When a (100) film of AgBS2 (about 13 Å thick (on the ordered crystal's own axes), with O for the outermost S) is calculated with DFT-PBEsol, the electron affinity is 4.2 eV.
We ran DFT (r2SCAN) on the (010) surface of CuMoO4-III (space group P-1) (4.8 Å film) (remark: not the ground state) and found that its electron affinity is 6.4 eV.
We ran DFT-PBEsol on the (0001) surface of hexagonal Mg₃BN₃ (magnesium boron nitride) (space group P6₃/m) (8.9 Å slab) and found that its electron affinity is 3.0 eV.
When the (010) surface of CdHg4S5 (space group Cm) (6.2 Å film) is calculated with HSEsol, the electron affinity is 4.4 eV.
We ran HISS on a 2D form of PtTe₂ (platinum ditelluride) and found that its electron affinity is 4.0 eV.
We ran DFT-PBEsol on the (100) surface of Fr5Br4I (space group Immm) (5.2 Å film) and found that its electron affinity is 1.7 eV.
We ran DFT (r2SCAN) on the (001) surface of monoclinic Ba₂Si₃O₈ (dibarium trisilicate) (space group P2₁/c) (13.9 Å slab) and found that its electron affinity is 1.6 eV.
When the (11-20) surface of trigonal ordered Cs₀.₅Rb₀.₅ZnP (space group P-3m1) (10.2 Å slab) is calculated with HLE16, the electron affinity is 2.0 eV.
When the (001) surface of monoclinic ScBiO₃ (space group P2₁/c) (15.0 Å slab) is calculated with r2SCAN+rVV10, the electron affinity is 2.4 eV.
When Zn substituting for P in a sheet of AgP2VS6 (1 in 4) is calculated with DFT (r2SCAN) (remark: not the ground state; doubtful), the electron affinity is 5.9 eV.
We ran HISS on the (101) surface of LaAgF4 (space group P4/mmm) (13.2 Å film) and found that its electron affinity is 2.4 eV.
When the (110) surface of orthorhombic LiBi₃O₄At₂ (space group Amm2) (4.0 Å slab) is calculated with DFT-PBEsol, the electron affinity is 3.3 eV.